Calculated properties

## CdAg₂SiTe₄ (space group I4̄2m, #121)
SCAN+rVV10 results
enthalpy of formation: -0.14 eV/atom

## HgCaSrGe (space group I4̄m2, #119)
HSE06 hybrid DFT results
mixing energy relative to Sr₂HgGe and Ca₂HgGe in the Fm3̄m structure: 8.986 meV atom⁻¹

## ordered Mg₀.₂₅Cd₀.₇₅Se₀.₂₅Te₀.₇₅ (space group Pmm2, #25), +2% [010] uniaxial strain
PBE0-1/3 results
calculated Eg^dir: 2.909 eV

## InPtMg (space group F4̄3m, #216)
PET-OMat-S (machine-learned potential) results
remark: without LO-TO splitting
ω_max(Γ): 215 1/cm